Formula & Symmetry & Method & Remark & Result \\
\hline
Cu₁₆Cd₇PtO₃₂ & I4̄ & r2SCAN+U & - & largest atomic magnetic moment 0.44 Bohr magnetons; net magnetization 0.00 T; absolute DOS spin polarization at E_F 76 % \\
MoMn₂B₄ & Immm & DFT (r2SCAN) & - & largest atomic magnetic moment 2.21 Bohr magnetons; net magnetization 0.83 T; absolute DOS spin polarization at E_F 23 %; FM stabilisation energy against the most favourable competing order 13 meV per magnetic atom \\
Sm₂MnRhO₆ & P1̄ & hybrid DFT (HSE06) & 4f moments left out & largest atomic magnetic moment 3.28 Bohr magnetons; net magnetization 0.00 T; FM stabilisation energy against the most favourable competing order -3 meV per magnetic atom \\
quadruple perovskite SrCu3Fe4O12 & Im-3 & DFT (r2SCAN) & - & largest atomic magnetic moment 3.16 Bohr magnetons; net magnetization 0.79 T; absolute DOS spin polarization at E_F 77 %; FM stabilisation energy against the most favourable competing order 29 meV per magnetic atom \\
Ti₅ZnGa₃ & P6₃/mcm & DFT (r2SCAN) & - & largest atomic magnetic moment 0.51 Bohr magnetons; net magnetization 0.00 T; absolute DOS spin polarization at E_F 0.00 %; FM stabilisation energy against the most favourable competing order -5 meV per magnetic atom \\
Ca7Ru16SiO48 & Cm & DFT (r2SCAN) & - & largest atomic magnetic moment 1.40 Bohr magnetons; net magnetization 0.00 T; FM stabilisation energy against the most favourable competing order -131 meV per magnetic atom \\
In16Nb15ReO48 & R3 & r2SCAN+rVV10 & the magnetic order is undecided & largest atomic magnetic moment 1.27 Bohr magnetons; net magnetization 0.03 T; absolute DOS spin polarization at E_F 5 %; FM stabilisation energy against the most favourable competing order 0.0 meV per magnetic atom \\
FeCo₇ & P6̄m2 & DFT (r2SCAN) & - & largest atomic magnetic moment 2.87 Bohr magnetons; net magnetization 2.03 T; absolute DOS spin polarization at E_F 71 %; FM stabilisation energy against the most favourable competing order 139 meV per magnetic atom \\